Simulation summary

formula & case & method & remark & result \\
\hline
Si dangling bond with three C neighbors and an added O atom near the polar 4H-SiC/SiO₂ interface & 0.8 Å deep in 4H-SiC, interface 1, Si-face (0001) 4H-SiC/SiO₂ & HSE & one site in one model; this method missed its lab check & one third of the trace of the 17O hyperfine tensor A, atom with the most spin, charge state 0 -40.3 MHz \\
interstitial O near the interface of amorphous Al2O3 on amorphous InGaZn4O7 & 7.0 Å into the amorphous InGaZn4O7 from interface 2, bonded to 1 In + 3 Zn at charge +2, bonded to 1 Ga + 2 In + 1 Zn at charge -2 & HSE & one site in one model; the defect moves or rebonds away from this site; this method missed its lab check & one third of the trace of the 17O hyperfine tensor A, atom with the most spin, charge state -1 -42.4 MHz \\